Within r²SCAN+rVV10, a surface O atom (bonded to H and Hf, and to Zr of the adsorbate; 1.5 Å below the adsorbate-free surface's top heavy atom) beside the adsorbed product of the step O-H* + ZrCl4 → O-ZrCl3* + HCl on amorphous HfO2 with 6.7 OH per nm² (coverage 0.84 per nm²) (remark: one small patch, and a learned potential made the glass; the product may have lower forms) is found to have a bond length O-H of 0.96 Å, a bond length O-Hf of 2.13 Å and a bond length O-Zr (to the adsorbate) of 2.16 Å. Within HSE06 (partly with r²SCAN force constants) + T-matrix and Boltzmann transport, Pd$_{Ga}$ in hexagonal GaN (neutral, 3 unpaired electrons, 1e20 defects/cm³, 300 K, relaxation-time approximation) (remark: the same calculation in r2SCAN missed its lab check; leaves out scattering by the defect's spin or reorientation) is found to have a phonon frequency (below which 50% of the heat is carried) of 2.1 THz and a phonon mean free path (below which 50% of the heat is carried) of 910 nm. Within r²SCAN+rVV10, the reaction Si-O + H2S → Si-SH + H-O of one molecule with one Si-O bond in amorphous La$_{2}$Si$_{2}$O$_{7}$ network (at one 1.61 Å bond picked for a low transition state, with the attacked Si bonded to 4 O, and the leaving O to 1 Si and 2 La at angles of 99° and 109° to the bond) (remark: barely checked against measurements; a learned potential made the glass; other bonds change too; probably about 0.2 eV too low, to judge by coupled cluster on molecules; the search is unsure in glasses with a metal; the attacked bond doesn't fully break) is found to have a transition-state energy (relative to the free gas and the empty glass) of 1.55 eV. Within rev-vdW-DF2, the reaction H2* → 2 H* on Al-terminated γ-TiAl(110) precovered with 13.9 N per nm² (1.37 nm² cell) (remark: the layer has a lower arrangement that the search missed; the surface itself rearranges; counts from the reactant's rearranged layer; the top may be too high, as its layer is in a higher form than the reactant's; may include a further rebuilding of the surface; a lower path may have been missed) is found to have a H-H distance in the transition state (breaking bond) of 0.97 Å, a magnitude of the transition state's imaginary frequency (rigid slab) of 676 cm-1, a net Bader charge on the adsorbate in the transition state of -0.53 e and a zero-point correction to the forward barrier of -0.07 eV. Within DFT (r2SCAN), an O vacancy near the interface of HfO2/SiO2 on Si(110) (1.9 Å into the amorphous SiO2 from interface 1, the upper (110) face of Si against SiO2, at a site bonded to 2 Si, Fermi level at the VBM of Si, against O2 molecules) (remark: one site in one model; the defect moves or rebonds away from this site; not converged with the cell's size; not checked against measurements) is found to have a formation energy (charge +2) of 5.85 eV. Within rev-vdW-DF2, the reaction 1/2 [Al(N(CH3)2)3]2(g) + 1/4 [CuCl]4(g) → Cu(s) + Al(N(CH3)2)2Cl(g) + CH3NCH2(g) + 1/2 H2(g) (remark: this method missed its lab check, putting depositions too far uphill) is found to have an electronic reaction energy of 1.13 eV, a reaction free energy with each gas at 1 bar (200 °C) of -0.45 eV, a reaction free energy with each gas at 1 bar (300 °C) of -0.74 eV and a reaction free energy with each gas at 1 bar (400 °C) of -1.03 eV. A Si atom (bonded to 3 O at 1.65 to 1.66 Å and 1 Si at 2.42 Å; 1.4 Å from the defect's centre; 3.3 Å into the amorphous SiO2 from the interface) at an O vacancy (charge 0; 2.7 Å into the amorphous SiO2 from the interface) in a stack of a-SiO$_{2}$/1L-MoS$_{2}$ heterostructure was studied in HSE06 ΔSCF on HSE06+D3(BJ) geometries (remark: atoms' shifts narrowly missed their lab check; one small model of the interface; the frozen core made Si's shifts 12% too large in test molecules), where its core-level Si 2p binding-energy shift (relative to the same atom without the defect) equals -0.68 eV. An O atom (neighbours Ga at 1.88 Å (which has 4 O), In at 2.06 Å (5 O), In at 2.30 Å (6 O); 2.24 Å from the defect) at an O vacancy (charge +2; the missing O was bonded to 2 In and 1 Ga; nearest metals Ga at 2.0 Å, In at 2.2 Å, In at 2.5 Å, Ga at 3.3 Å and Zn at 3.6 Å) in a-InGaZnO (In:Ga:Zn = 2:1:2) was studied in DFT (r2SCAN) (remark: such values missed their lab check; a learned potential made the glass; includes a lasting rearrangement of the glass), where its quadrupole coupling C_Q of ¹⁷O equals 2.63 MHz and its field-gradient asymmetry η equals 0.24. Within r²SCAN+rVV10, (Na, Al) co-doped layered hexagonal ZnO with 4.17% Na and 4.17% Al on the cation sites, layers held flat (stress-free, one quasi-random Zn44Na2Al2O48 cell) (remark: not checked against measurements) is found to have a lattice constant a of 3.418 Å and a lattice constant c of 4.423 Å. Within ωB97M-V/C-PCM//B3LYP-D4, the silicon nitride wet-etch step in which aqueous F⁻ with NH$_{4}$⁺ breaks the Si-N bond of the model cluster Si(NHSiH$_{3}$)(NH$_{2}$)$_{2}$-NHSiH$_{3}$ (3 further explicit waters, etchant at 1 mol/L, its parts already together, associative path) (remark: this method missed its lab check; the change with temperature is unreliable; probably overstates the barrier, as another protonated group would leave first; ωB97M-V's Si-N barriers are far below those from measured etch rates) is found to have a log10 of the Eyring rate per bond in s⁻¹ (80 °C, 1 mol/L of preassociated etchant) of 2.9. Within r²SCAN ΔSCF on r²SCAN+rVV10 geometries, a Hf atom (in C9H17HfN2; bonded to 2 N and 5 C, and to F of the surface) of reacted HfCp(NMe2)3 (split into C9H17FHfN2 (with F from the slab, with no bond to the surface) and C2H6N (on Si)) on F/Si(100)-(2×1) (1 ML, one F per dimer atom) (coverage 0.85 per nm²) (remark: its lab check passed, but had no case like this; its calibration, in a metal, may not carry over; other products may be lower; less sure for a transition metal in a compound) is found to have a core-level Hf 4f7/2 binding energy (from the vacuum level of the adsorbate-free surface, calibrated to one measured line) of 21.50 eV. Within DFT (PBEsol), Co (P6$_{3}$/mmc) (under a constant hydrostatic pressure of 8 GPa, in tension along [0001], other stresses relaxed, stress and strain counted from the hydrostatic state) (remark: past the first instability in PBEsol) is found to have a distance between the Co-Co neighbours that the load stretches most (at 27.5% tensile strain) of 2.848 Å, a distance between the Co-Co neighbours that the load stretches most (at 30% tensile strain) of 2.890 Å, a distance between the Co-Co neighbours that the load stretches most (at 32.5% tensile strain) of 2.932 Å, a distance between the Co-Co neighbours that the load stretches most (at 35% tensile strain) of 2.975 Å and a distance between the Co-Co neighbours that the load stretches most (at 37.5% tensile strain) of 3.018 Å.